DFT results

crystal & method & remark & reaction energy (each species adsorbed separately) [eV] \\
\hline
Ir(CH$_{2}$CHCHCH$_{2}$)* → Ir(CH$_{2}$CHCHCH)* + H* on Ir(100) & rev-vdW-DF2 & this method puts whole depositions too far uphill & -0.11 \\